| crystal | system | functional | shortest bond from adsorbate O to surface Ir [Å] |
|---|---|---|---|
| MeOH adsorbed on Ir(111), with a quarter layer of O in fcc hollows (2×2) | molecularly adsorbed at 0.98 per nm² | vdW-DF2 | 2.38 |